DFT results

Compound; Symmetry; System; Functional; Result; observed
La2UO6 (lanthanum uranium oxide); Fddd, no. 70; -; r²SCAN; net moment 0.00 μB per atom; -
KAlSi (potassium aluminum silicide); P4/nmm, no. 129; -; r²SCAN; "shear modulus 20 GPa; Young's modulus 47 GPa"; -
BaPbHf2O6; R3; (02-21) surface; r²SCAN; surface energy 1.26 J/m²; -
Ta36AuSi17C18 (10-10) surface; P-6m2, no. 187; -; r²SCAN; surface energy 2.01 J/m²; -
LaPb7 intermetallic; Fm-3m, no. 225; -; r²SCAN; "shear modulus 13 GPa; Young's modulus 35 GPa"; -
Pt11Ge6 (platinum germanide); P-4m2, no. 115; (102) surface; r²SCAN; surface energy 1.22 J/m²; -
Sr2LaAl3Sn2O12; I4_1/acd, no. 142; -; HSE06; "theoretical least direct gap 5.39 eV; theoretical band gap with spin-orbit coupling 5.39 eV"; -
L12 Ni3Pt (111) surface; -; slab: large; r²SCAN; adsorption energy of O by r2SCAN 0.13 eV; -
Al3CrO6 (aluminum chromium oxide); R3, no. 146; -; r²SCAN; bulk modulus 251 GPa; -
Cs2GaTaSe4S; C2; -; r²SCAN; electronic permittivity by r2SCAN 5.55; -
Ba4SiTeSe; I2_12_12_1, no. 24; -; r2SCAN+rVV10; bulk modulus 30 GPa; -
Cd3TeI4 (118) surface; I-4m2, no. 119; -; r2SCAN+rVV10; surface energy 0.31 J/m²; -
RbYHf2O6 (rubidium yttrium hafnium oxide); P2_1/m, no. 11; -; r2SCAN+rVV10; "elongation of the equilibrium shape 1.01; flatness of the equilibrium shape 1.04; share of the equilibrium shape on its main form of face 20 %; mean surface energy of the equilibrium shape 1.47 J/m²; formation energy of a 5 nm particle -3.418 eV per atom; sphericity of the equilibrium shape 0.92"; -
SiO2; I-43m, no. 217; -; HSE06; theoretical band gap 7.50 eV; SiO2 (phase not stated): band gap = 9.0 eV (300 K)
Tl8RuP7O16F16; Amm2, no. 38; -; r2SCAN+rVV10; net moment 0.06 μB per atom; -
CsBaTa3Ru8In2Sn5; Pmmm, no. 47; -; r2SCAN+rVV10; "density 10.78 g/cm³; energy above competing phases 100 meV/atom; cohesive energy 5.53 eV/atom; states at Fermi level 0.05 per eV per atom"; -